First-principles data

We ran DFT-LDA on epsilon-InSe [P-6m2] (-1.5% biaxial strain in the (0001) plane) and found that its E(ε) − E(0) is 3.359 meV/atom and its average in-plane normal stress (+ tensile, − compressive) is -1.304 GPa. When Ba3Ru2O7 [I4/mmm] (ε_[001] = +2%, uniaxial) is calculated with MACE-MPA-0 (machine-learned potential), the E(ε) − E(0) is 2.130 meV/atom and the axial stress under uniaxial loading (tensile positive) is 2.213 GPa. When SrZrSi2 [Amm2] ((001) biaxial strain, ε = +1%) is calculated with GGA-PBE (remark: doubtful: it includes the strain energy of another functional's geometry), the E(ε) − E(0) is -0.979 meV/atom. We ran Stillinger-Weber (force field) on ordered Hg0.125Zn0.875Te [Pm] (+3% (010) biaxial strain, out-of-plane dimension fixed) and found that its E(ε) − E(0) is 19.09 meV/atom and its average in-plane normal stress (+ tensile, − compressive) is 3.408 GPa. We ran PET-OMat-S (machine-learned potential) on CdZn2S3 [P3m1] ((0001) biaxial strain, ε = +0.8%) and found that its E(ε) − E(0) is 1.058 meV/atom and its average in-plane normal stress (+ tensile, − compressive) is 0.929 GPa. When Zn4InGaO7 [P63/mmc] (+2.4% (0001) biaxial strain, out-of-plane dimension fixed) is calculated with GGA-PBE, the E(ε) − E(0) is 12.88 meV/atom and the average in-plane normal stress (+ tensile, − compressive) is 6.857 GPa. When BiSbTe3 [R3m] (ε_[1-100] = -0.75%, uniaxial) is calculated with PBE+D3(BJ), the E(ε) − E(0) is 0.286 meV/atom and the axial stress under uniaxial loading (tensile positive) is -0.372 GPa. We ran DFT-LDA on ordered HgS0.5Te0.5 [P-4m2] (ε_[001] = +1.5%, uniaxial) and found that its E(ε) − E(0) is 0.529 meV/atom and its axial stress under uniaxial loading (tensile positive) is 0.392 GPa.